Na2PdO3 (C2/m) by DFT (r2SCAN) → maximum polar LO phonon wavenumber 599 cm⁻¹
C4H4CuN3O3 (Pnma) by r2SCAN and r2SCAN+rVV10 → maximum polar LO phonon wavenumber 3225 cm⁻¹
Ge3Te2Se (P3m1) by r2SCAN and r2SCAN+rVV10 → maximum polar LO phonon wavenumber 193 cm⁻¹
EuHBr (P4/nmm) by r2SCAN and HSE06 → maximum polar LO phonon wavenumber 1012 cm⁻¹
Ca5GeSe6 (C2/m) by r2SCAN and r2SCAN+rVV10 → maximum polar LO phonon wavenumber 265 cm⁻¹
SrCa2WN4 (Pmn21) by DFT (r2SCAN) → maximum polar LO phonon wavenumber 894 cm⁻¹
α-quartz GeO2 (P3121) by DFT (r2SCAN) → maximum polar LO phonon wavenumber 965 cm⁻¹
ordered AgGaTe0.5Se1.5 (C2) by r2SCAN and r2SCAN+rVV10 → maximum polar LO phonon wavenumber 262 cm⁻¹
Ca4PtO6 (R-3c) by DFT (r2SCAN) → maximum polar LO phonon wavenumber 647 cm⁻¹
Bi3ScS6 (R-3) by r2SCAN and r2SCAN+rVV10 → maximum polar LO phonon wavenumber 347 cm⁻¹
Ca4AsNTe (Cmcm) by r2SCAN and r2SCAN+rVV10 → maximum polar LO phonon wavenumber 486 cm⁻¹
Tl3SbS4 (P-1) by r2SCAN and r2SCAN+rVV10 → maximum polar LO phonon wavenumber 382 cm⁻¹